Computed values

## tin hafnium molybdenum sulfide (SnHf$_{2}$MoS$_{8}$) (C2/m), neutral vacant S site (next to 2 Hf and 1 Mo), 24 atoms/cell
DFT (PBEsol) results
density of states within about 0.4 eV of the Fermi energy: 0.345 states/eV per atom

## MgLaCu2Si2 (C2/m), Au substituting for Cu, 1 in 8
HSE06 hybrid DFT results
density of states within about 0.4 eV of the Fermi energy: 0.297 states/eV per atom

## AsSn$_{4}$Te$_{7}$ (P-3m1), S dopant on a Te site (site 4 of 4), on 1 of 21 sublattice sites
HSE06 hybrid DFT results
density of states within about 0.4 eV of the Fermi energy: 0.379 states/eV per atom

## ordered AlP$_{0.5}$As$_{0.5}$ (C2/m), neutral vacant P site, 32 atoms/cell
DFT-LDA results
density of states within about 0.4 eV of the Fermi energy: 0.167 states/eV per atom